{"formula": "Y2NiZnSi2", "sg": "Pmm2", "xc": "hybrid DFT (HSE06)", "E_f [eV atom⁻¹]": -0.8}